First-principles data

Ca₃₂Ti₇RuN₃₂ [No. 1] was studied in r2SCANh, where its mass per unit volume equals 3.20 g/cm³ and its formation energy with respect to competing phases equals 18 meV/atom. rock salt barium oxide was studied in GGA-PBEsol, where its shallow-donor binding energy in the hydrogenic effective-mass approximation equals 1.0 meV, its aB* of a hydrogen-like donor equals 63.9 Å, its hydrogenic acceptor binding energy equals 4.7 meV, its aB* of a hydrogen-like acceptor equals 12.2 Å and its effective static dielectric constant seen by a point charge equals 111.6. ordered Mg₀.₅Zn₀.₅SiAs₂ [No. 82] was studied in HSE06 hybrid DFT, where its computed lowest direct bandgap equals 1.81 eV, its bandgap calculated with spin–orbit coupling (SOC) equals 1.75 eV, its mass per unit volume equals 4.10 g/cm³ and its formation energy with respect to competing phases equals 12 meV/atom. The (010) surface of Ni₂Ir [No. 71] was studied in r2SCAN+rVV10, where its surface energy per unit area equals 2.59 J/m2. Within HSE06 hybrid DFT, ordered Mg₀.₂₅Hg₀.₂₅Zn₀.₅Se [No. 82] is found to have a computed lowest direct bandgap of 1.87 eV. Within r2SCAN+rVV10, LaCuCdAs₂ [No. 156] is found to have a computed lowest direct bandgap of 1.00 eV. Within r2SCAN meta-GGA, a neutral O vacancy defect in Sr₂MgTeO₆ [No. 12] is found to have a change in net magnetic moment per vacancy of 0.00 μ_B. Sr₂VCl₆ [No. 14] was studied in HSE06 hybrid DFT, where its computed lowest direct bandgap equals 4.45 eV and its bandgap calculated with spin–orbit coupling (SOC) equals 4.41 eV. Rh₆In₅Ga [No. 65] was studied in r2SCAN meta-GGA, where its formation energy equals -0.53 eV/atom. Within HSE06, as a correction to r2SCAN, the (112) surface of YLF (YLF) (remark: about 0.5 eV more on a face of like energy) is found to have a HSE06 electron affinity of 0.33 eV and a HSE06 ionization potential of the most stable surface of 10.61 eV. Within vdW-DF-cx, GeAs₄Se₇ [No. 164] is found to have a mass per unit volume of 5.71 g/cm³ and a formation energy with respect to competing phases of 2 meV/atom. The (224̄1) surface of V₃AsTe₃ [No. 176] was studied in r2SCAN meta-GGA (remark: may be polar), where its surface energy per unit area equals 0.65 J/m2. Cu₃TeS₃Cl [No. 160] was studied in r2SCAN meta-GGA, where its formation energy equals -0.31 eV/atom. Al₂CS [No. 166] was studied in r2SCAN+rVV10, where its magnetization M equals 0.00 μB per atom. Ba3Zr2O7 [I4/mmm] (no spin) was studied in r2SCAN+rVV10, where its formation energy equals -3.54 eV/atom. Within r2SCAN meta-GGA, Pt2In2O7 [Fd-3m] is found to have a mass per unit volume of 9.74 g/cm³, a formation energy with respect to competing phases of -113 meV/atom and an E_coh per atom of 4.57 eV/atom. Within HSE06 hybrid DFT, Li₂₄NiNb₇O₂₈ [No. 1] is found to have a computed VBM–CBM gap of 1.46 eV. Within DD-r2SCANH with spin-orbit coupling, ordered Sr₀.₅Ca₁.₅LaSbO₆ [No. 1] is found to have a computed VBM–CBM gap of 7.08 eV. B in an interstitial position in Ti₂SiC MAX phase was studied in r2SCAN meta-GGA, where its effective volume of one added boron atom equals 1.3 Å3 and its total magnetic moment of the cell with one extra B atom relative to the pristine cell equals 0.00 μ_B. Within r2SCAN+U, the (211) surface of ZnFeCrO₄ [No. 74] (remark: may be polar) is found to have a surface energy per unit area of 1.59 J/m2. Within r2SCAN meta-GGA, the (103) surface of PrMnGe [No. 129] is found to have an electron work function of 3.20 eV. Within r2SCAN meta-GGA, LaPm₂Si₄ [No. 71] is found to have a volume of 22.7 Å³ per atom. Ag2InBSe4 [I-4] was studied in DD-RSH-CAM with spin-orbit coupling, where its computed DD-RSH-CAM minimum direct gap minus fundamental gap equals 0.05 eV. chalcopyrite CdSiAs2 [I-42d] was studied in GGA-PBEsol, where its bulk modulus K equals 67 GPa. Within r2SCAN meta-GGA, the (001) surface of ordered Hf₀.₇₅Zr₀.₂₅O₂ [No. 121] is found to have a surface energy per unit area of 1.40 J/m2. Within G0W0 with spin-orbit coupling, ordered AgGaTe₀.₅S₁.₅ [No. 5] is found to have a computed VBM–CBM gap of 1.97 eV. Sc(SeO₃)Cl [No. 62] was studied in r2SCAN+rVV10, where its modulus of elasticity in shear equals 28 GPa and its Young's modulus E equals 73 GPa. CdAlBiTe [No. 31] was studied in the study of doping limits (r2SCAN, against HSE06's band edges), where its n-type doping limit below the conduction band minimum equals -0.40 eV. Within r2SCAN+rVV10, the (110) surface of ScNi [No. 221] (nonmagnetic calculation) is found to have a surface energy per unit area of 1.65 J/m2. Co3Pt4 [I4/mmm] was studied in r2SCAN meta-GGA, where its mass per unit volume equals 16.78 g/cm³, its formation energy with respect to competing phases equals 40 meV/atom, its E_coh per atom equals 5.38 eV/atom and its total DOS at the Fermi energy equals 0.77 per eV per atom. Hg₁₆Cd₁₅PtO₁₆Se₁₆ [No. 1] was studied in r2SCAN meta-GGA, where its volume equals 21.2 Å³ per atom. PbGe₇ [No. 215] was studied in r2SCAN meta-GGA, where its bulk modulus K equals 60 GPa.